First-principles data

According to binary-encounter-Bethe (BEB) theory on Hartree-Fock orbitals with an ωB97M-V threshold, gaseous OsCp (name: (cyclopentadienyl)osmium) (remark: not checked against measurements; Hartree-Fock's electronic state may differ from DFT's; a structure keeps a stray imaginary mode) has a total electron-impact ionization cross section at 8 eV of 0.818 Å², a total electron-impact ionization cross section at 10 eV of 1.67 Å², a total electron-impact ionization cross section at 12 eV of 3.05 Å², a total electron-impact ionization cross section at 15 eV of 5.08 Å², a total electron-impact ionization cross section at 20 eV of 8.45 Å² and a total electron-impact ionization cross section at 30 eV of 13.1 Å².
At the binary-encounter-Bethe (BEB) theory on Hartree-Fock orbitals with an ωB97M-V threshold level, gaseous Ru(EtCp)Me (name: (ethylcyclopentadienyl)(methyl)ruthenium) (remark: not checked against measurements; Hartree-Fock's electronic state may differ from DFT's) shows a total electron-impact ionization cross section at 8 eV of 0.252 Å², a total electron-impact ionization cross section at 10 eV of 0.869 Å², a total electron-impact ionization cross section at 12 eV of 2.19 Å², a total electron-impact ionization cross section at 15 eV of 4.69 Å², a total electron-impact ionization cross section at 20 eV of 9.96 Å² and a total electron-impact ionization cross section at 30 eV of 17.6 Å².
At the binary-encounter-Bethe (BEB) theory on Hartree-Fock orbitals with an ωB97M-V threshold level, gaseous CoMe(CO)3 (name: tricarbonyl(methyl)cobalt) (remark: not checked against measurements; its ionization threshold is unsure; Hartree-Fock's electronic state may differ from DFT's; a ground state's spin is unsure) shows a total electron-impact ionization cross section at 8 eV of 0.108 Å², a total electron-impact ionization cross section at 10 eV of 0.541 Å², a total electron-impact ionization cross section at 12 eV of 0.971 Å², a total electron-impact ionization cross section at 15 eV of 1.83 Å², a total electron-impact ionization cross section at 20 eV of 3.72 Å² and a total electron-impact ionization cross section at 30 eV of 7.80 Å².
At the binary-encounter-Bethe (BEB) theory on Hartree-Fock orbitals with an ωB97M-V threshold level, gaseous Nb(NH2) (name: amidoniobium) (remark: not checked against measurements; Hartree-Fock's electronic state may differ from DFT's) shows a total electron-impact ionization cross section at 8 eV of 0.497 Å², a total electron-impact ionization cross section at 10 eV of 1.45 Å², a total electron-impact ionization cross section at 12 eV of 2.56 Å², a total electron-impact ionization cross section at 15 eV of 3.98 Å², a total electron-impact ionization cross section at 20 eV of 5.85 Å² and a total electron-impact ionization cross section at 30 eV of 7.86 Å².
At the binary-encounter-Bethe (BEB) theory on Hartree-Fock orbitals with an ωB97M-V threshold level, gaseous GeMe2Et (name: ethyldimethylgermanium) (remark: not checked against measurements) shows a total electron-impact ionization cross section at 8 eV of 0.179 Å², a total electron-impact ionization cross section at 10 eV of 0.595 Å², a total electron-impact ionization cross section at 12 eV of 1.20 Å², a total electron-impact ionization cross section at 15 eV of 2.52 Å², a total electron-impact ionization cross section at 20 eV of 6.07 Å² and a total electron-impact ionization cross section at 30 eV of 11.0 Å².
At the binary-encounter-Bethe (BEB) theory on Hartree-Fock orbitals with an ωB97M-V threshold level, gaseous Mo(iPrCp)H (name: hydrido(isopropylcyclopentadienyl)molybdenum) (remark: not checked against measurements; Hartree-Fock's electronic state may differ from DFT's; a ground state's spin is unsure) shows a total electron-impact ionization cross section at 8 eV of 0.242 Å², a total electron-impact ionization cross section at 10 eV of 0.912 Å², a total electron-impact ionization cross section at 12 eV of 2.34 Å², a total electron-impact ionization cross section at 15 eV of 4.76 Å², a total electron-impact ionization cross section at 20 eV of 9.82 Å² and a total electron-impact ionization cross section at 30 eV of 17.1 Å².
According to binary-encounter-Bethe (BEB) theory on Hartree-Fock orbitals with an ωB97M-V threshold, gaseous HfCl (name: hafnium monochloride) (remark: not checked against measurements; its ionization threshold is unsure; Hartree-Fock's electronic state may differ from DFT's) has a total electron-impact ionization cross section at 8 eV of 0.284 Å², a total electron-impact ionization cross section at 10 eV of 1.25 Å², a total electron-impact ionization cross section at 12 eV of 2.13 Å², a total electron-impact ionization cross section at 15 eV of 3.60 Å², a total electron-impact ionization cross section at 20 eV of 5.72 Å² and a total electron-impact ionization cross section at 30 eV of 7.85 Å².
At the binary-encounter-Bethe (BEB) theory on Hartree-Fock orbitals with an ωB97M-V threshold level, gaseous Y(EtCp)2 (name: bis(ethylcyclopentadienyl)yttrium) (remark: not checked against measurements; Hartree-Fock's electronic state may differ from DFT's) shows a total electron-impact ionization cross section at 8 eV of 2.54 Å², a total electron-impact ionization cross section at 10 eV of 4.29 Å², a total electron-impact ionization cross section at 12 eV of 6.37 Å², a total electron-impact ionization cross section at 15 eV of 9.49 Å², a total electron-impact ionization cross section at 20 eV of 16.5 Å² and a total electron-impact ionization cross section at 30 eV of 26.9 Å².
According to binary-encounter-Bethe (BEB) theory on Hartree-Fock orbitals with an ωB97M-V threshold, gaseous Ru(CO)4(OH2) (name: aquatetracarbonylruthenium) (remark: not checked against measurements; Hartree-Fock's electronic state may differ from DFT's) has a total electron-impact ionization cross section at 8 eV of 0.0317 Å², a total electron-impact ionization cross section at 10 eV of 0.547 Å², a total electron-impact ionization cross section at 12 eV of 1.21 Å², a total electron-impact ionization cross section at 15 eV of 2.34 Å², a total electron-impact ionization cross section at 20 eV of 4.74 Å² and a total electron-impact ionization cross section at 30 eV of 10.1 Å².
According to binary-encounter-Bethe (BEB) theory on Hartree-Fock orbitals with an ωB97M-V threshold, gaseous InMe(dmae) (name: (2-dimethylaminoethoxo)(methyl)indium) (remark: not checked against measurements) has a total electron-impact ionization cross section at 8 eV of 0.319 Å², a total electron-impact ionization cross section at 10 eV of 0.756 Å², a total electron-impact ionization cross section at 12 eV of 1.49 Å², a total electron-impact ionization cross section at 15 eV of 3.06 Å², a total electron-impact ionization cross section at 20 eV of 7.06 Å² and a total electron-impact ionization cross section at 30 eV of 13.3 Å².
According to binary-encounter-Bethe (BEB) theory on Hartree-Fock orbitals with an ωB97M-V threshold, gaseous Mo(CO)(NH3) (name: ammine(carbonyl)molybdenum) (remark: not checked against measurements; Hartree-Fock's electronic state may differ from DFT's) has a total electron-impact ionization cross section at 8 eV of 0.688 Å², a total electron-impact ionization cross section at 10 eV of 1.55 Å², a total electron-impact ionization cross section at 12 eV of 2.60 Å², a total electron-impact ionization cross section at 15 eV of 4.00 Å², a total electron-impact ionization cross section at 20 eV of 6.28 Å² and a total electron-impact ionization cross section at 30 eV of 9.52 Å².
According to binary-encounter-Bethe (BEB) theory on Hartree-Fock orbitals with an ωB97M-V threshold, gaseous ZnEt(NEtMe) (name: ethyl(ethylmethylamido)zinc) (remark: not checked against measurements) has a total electron-impact ionization cross section at 8 eV of 0.126 Å², a total electron-impact ionization cross section at 10 eV of 0.574 Å², a total electron-impact ionization cross section at 12 eV of 1.23 Å², a total electron-impact ionization cross section at 15 eV of 2.83 Å², a total electron-impact ionization cross section at 20 eV of 6.78 Å² and a total electron-impact ionization cross section at 30 eV of 12.7 Å².
According to binary-encounter-Bethe (BEB) theory on Hartree-Fock orbitals with an ωB97M-V threshold, gaseous Rh(NH2) (name: amidorhodium) (remark: not checked against measurements; Hartree-Fock's electronic state may differ from DFT's) has a total electron-impact ionization cross section at 8 eV of 0.0459 Å², a total electron-impact ionization cross section at 10 eV of 0.472 Å², a total electron-impact ionization cross section at 12 eV of 1.22 Å², a total electron-impact ionization cross section at 15 eV of 2.49 Å², a total electron-impact ionization cross section at 20 eV of 4.47 Å² and a total electron-impact ionization cross section at 30 eV of 6.94 Å².
At the binary-encounter-Bethe (BEB) theory on Hartree-Fock orbitals with an ωB97M-V threshold level, gaseous HfCp2H (name: bis(cyclopentadienyl)hydridohafnium) (remark: not checked against measurements; Hartree-Fock's electronic state may differ from DFT's) shows a total electron-impact ionization cross section at 8 eV of 0.630 Å², a total electron-impact ionization cross section at 10 eV of 1.53 Å², a total electron-impact ionization cross section at 12 eV of 3.61 Å², a total electron-impact ionization cross section at 15 eV of 6.42 Å², a total electron-impact ionization cross section at 20 eV of 11.9 Å² and a total electron-impact ionization cross section at 30 eV of 19.7 Å².
According to binary-encounter-Bethe (BEB) theory on Hartree-Fock orbitals with an ωB97M-V threshold, gaseous MoCp2Cl2 (name: dichlorobis(cyclopentadienyl)molybdenum) (remark: not checked against measurements; Hartree-Fock's electronic state may differ from DFT's) has a total electron-impact ionization cross section at 8 eV of 0.256 Å², a total electron-impact ionization cross section at 10 eV of 1.02 Å², a total electron-impact ionization cross section at 12 eV of 2.79 Å², a total electron-impact ionization cross section at 15 eV of 6.72 Å², a total electron-impact ionization cross section at 20 eV of 13.5 Å² and a total electron-impact ionization cross section at 30 eV of 23.3 Å².
According to binary-encounter-Bethe (BEB) theory on Hartree-Fock orbitals with an ωB97M-V threshold, gaseous Ni(CO)3(PMe3) (name: tricarbonyl(trimethylphosphine)nickel) (remark: not checked against measurements; its ionization threshold is unsure; Hartree-Fock's electronic state may differ from DFT's) has a total electron-impact ionization cross section at 8 eV of 0.0738 Å², a total electron-impact ionization cross section at 10 eV of 0.340 Å², a total electron-impact ionization cross section at 12 eV of 0.743 Å², a total electron-impact ionization cross section at 15 eV of 1.73 Å², a total electron-impact ionization cross section at 20 eV of 5.21 Å² and a total electron-impact ionization cross section at 30 eV of 12.1 Å².